Computed values

| compound | space group | theory | wavenumber of the lowest-lying optical phonon at the Brillouin zone centre (negative if imaginary) [cm-1] |
|---|---|---|---|
| BaCaZnP2 | Cmc21 | PET-OMat-S (machine-learned potential) | 67.18 |
| GaZnSr | Imm2, no. 44 | PET-MAD-S 1.6 (machine-learned potential) | 48.34 |